Within DFT-LDA, the (001) orthorhombic FePd3Cu surface (space group Cmcm, #63) (3.9 Å thick film) is found to have a work function of 5.27 eV.